Simulation summary

The reaction O-H* + hexyne → O-(hexyne·H)* (hexyne = 3-hexyne) on amorphous Al2O3 with 7.2 OH per nm² (1.11 nm² cell, gas at 10 Pa) was studied in transition-state theory on r2SCAN+rVV10 (remark: this method missed its lab check on sticking probabilities; a lower path may exist; includes a surface proton's move; one patch of a glass that a learned potential made; the product can fall back, so it assumes a further step that takes 1 s; the slab has a lower form), where its log10(net TOF / s⁻¹) at 150 °C, without competing reactions equals -12.0, its log10(net TOF / s⁻¹) at 250 °C, without competing reactions equals -10.2, its log10(net TOF / s⁻¹) at 350 °C, without competing reactions equals -10.6 and its log10(net TOF / s⁻¹) at 450 °C, without competing reactions equals -11.2.

An N atom (bonded to 2 C and Hf; one of 2 alike) of intact adsorbed Hf(NMe2)4 on pristine monoclinic HfO2(-111) (adsorption density 0.76 nm⁻²) was studied in r2SCAN ΔSCF on r2SCAN+rVV10 geometries (remark: its lab check passed, but had no case like this), where its N 1s XPS peak position on a binding-energy scale zeroed at the adsorbate-free surface's vacuum level and calibrated with one measured line equals 402.37 eV.

an extra antimony atom in fluorosilicate glass (SiOF) with F content of 7% (charge state q = +3, electron chemical potential at midgap, average over the cells' most stable sites) was studied in r2SCAN+rVV10 on r2SCAN geometries (remark: not checked against measurements; the glass is a bond-switching model), where its solution energy relative to bulk Sb equals 7.70 eV and its solution energy relative to an isolated Sb atom equals 4.91 eV.

Within B2GP-PLYP-D3(BJ)//ωB97X-D3(BJ), the gas-phase dissociative electron attachment e⁻ + Mo(NtBu)(NMe2)2 → Mo(NtBu)(NMe2) + NMe2⁻ (remark: not checked against measurements; a ground state's spin is unsure) is found to have a thermochemical threshold E_th(0 K) of 2.98 eV.

Within HSE06, polar orthorhombic (Pca2_1) HfO2, Mo on 12.5% of cation sites, compensating cation vacancies on 6.25% of cation sites (fully relaxed (zero stress), one Hf26Mo4O64 SQS realization, single ferroelectric domain, Voigt axes 1 ∥ long lattice vector and 3 ∥ P counted from fluorite) (remark: not checked against measurements) is found to have an elastic constant C11 of 199 GPa, an elastic constant C22 of 318 GPa, an elastic constant C33 of 329 GPa, an elastic constant C23 of 108 GPa, an elastic constant C13 of 56 GPa and an elastic constant C12 of 88 GPa.

the decomposition of adsorbed SiCl2 to adsorbed SiCl and adsorbed Cl on the silicon-terminated (10-11) face of hexagonal MoSi2 was studied in rev-vdW-DF2 (remark: this method missed its lab check; the saddle has no imaginary mode on a rigid slab; the surface itself rearranges), where its activation energy from the adsorbed reactant equals 0.19 eV and its TS energy vs. gas-phase reactant equals -2.21 eV.

the gas-phase reaction WHCl4 → WCl3 + HCl was studied in PBE0-D3(BJ) (remark: not checked against measurements), where its molar enthalpy of reaction, Δ_rH_m, at 298 K equals 128.7 kJ/mol and its reaction entropy at 298 K and 1 bar equals 141 J/(mol K).

gaseous FeF2(CO)⁻ (anion of: carbonyldifluoroiron) was studied in ωB97M-V//ωB97X-D3(BJ) (remark: spin-contaminated), where its 2S+1 (ground state) equals 4.